Computed values

Q: What does ωB97X-D3(BJ) give for the product complex of the gas-phase silylation Cu(dmap)2 + Si2H6 → Cu(SiH3)(dmap) + SiH3OCH(CH2N(CH3)2)(CH3) (doublet; dmap: 1-dimethylamino-2-propoxide)?
A: The ΔS with respect to the free reactants at 298 K and 1 bar is -166.1 J/(mol K), the total Hirshfeld charge of the reactant 1 fragment is 0.20 e and the integrated spin density on the atoms of reactant 1 is 0.84.

Q: What does ωB97X-D3(BJ) give for the gas-phase adduct of In(CH3O)F2 with CH3OH preceding protonolysis to In(CH3O)2F and HF (multiplicity: singlet)?
A: The ΔS with respect to the free reactants at 298 K and 1 bar is -149.2 J/(mol K) and the total Hirshfeld charge of the reactant 1 fragment is -0.23 e.

Task: estimate the ωB97X-D3(BJ) result for an intermediate in the insertion AlF3(g) + GeH2(g) → Al(GeH2F)F2(g) (in the singlet state, with the new bonds and those yet to be cleaved).
Answer: ΔS with respect to the free reactants at 298 K and 1 bar -138.9 J/(mol K), r(Al–H) for the extra bond linking the two reactants 1.73 Å, Al-H MBO (additional reactant–reactant bond) 0.45 and total Hirshfeld charge of the reactant 1 fragment -0.16 e

Q: What does ωB97X-D3(BJ) give for the post-reactive complex for WHF5 + AlH3 → WH2F4 + AlH2F (ligand exchange, gas phase) (multiplicity: singlet)?
A: The ΔS with respect to the free reactants at 298 K and 1 bar is -161.3 J/(mol K), the r(F–Al) for the extra bond linking the two reactants is 1.83 Å, the F-Al MBO (additional reactant–reactant bond) is 0.59 and the total Hirshfeld charge of the reactant 1 fragment is -0.10 e.

Q: What does ωB97X-D3(BJ) give for the gas-phase adduct of RhCl3 with PH3 preceding protonolysis to Rh(PH2)Cl2 and HCl (multiplicity: singlet) (remark: a ground state's spin is unsure)?
A: The ΔS with respect to the free reactants at 298 K and 1 bar is -151.3 J/(mol K).

Task: estimate the ωB97X-D3(BJ) result for the reactant complex of the gas-phase protolysis HfCl4 + CH3SH → Hf(CH3S)Cl3 + HCl (singlet).
Answer: ΔS with respect to the free reactants at 298 K and 1 bar -144.4 J/(mol K) and total Hirshfeld charge of the reactant 1 fragment -0.24 e

Task: estimate the ωB97X-D3(BJ) result for the reactant complex of the gas-phase protolysis Ti(OH)I3 + H2O → Ti(OH)2I2 + HI (singlet) (remark: a structure keeps a stray imaginary mode).
Answer: ΔS with respect to the free reactants at 298 K and 1 bar -138.7 J/(mol K)

Task: estimate the ωB97X-D3(BJ) result for the reactant complex of the gas-phase ligand exchange Ni(CH2CHCH2)2 + Ga(CH3)3 → Ni(CH2CHCH2)(CH3) + Ga(CH2CHCH2)(CH3)2 (singlet).
Answer: ΔS with respect to the free reactants at 298 K and 1 bar -177.9 J/(mol K), r(Ni–Ga) for the extra bond linking the two reactants 2.85 Å, Ni-Ga MBO (additional reactant–reactant bond) 0.12 and total Hirshfeld charge of the reactant 1 fragment 0.11 e

Q: What does ωB97X-D3(BJ) give for the reactant complex of the gas-phase protolysis Ta(N(CH3)2)5 + CH3CH(CH3)OH → Ta(CH3CH(CH3)O)(N(CH3)2)4 + HN(CH3)2 (multiplicity: singlet)?
A: The ΔS with respect to the free reactants at 298 K and 1 bar is -203.3 J/(mol K) and the total Hirshfeld charge of the reactant 1 fragment is -0.18 e.

Q: What does ωB97X-D3(BJ) give for the reactant complex of the gas-phase protolysis Ir(acac)(cod) + HN(CH3)2 → Ir(N(CH3)2)(cod) + Hacac (singlet; Hacac: acetylacetone (enol), acac: acetylacetonate, cod: 1,5-cyclooctadiene)?
A: The ΔS with respect to the free reactants at 298 K and 1 bar is -173.0 J/(mol K) and the total Hirshfeld charge of the reactant 1 fragment is -0.16 e.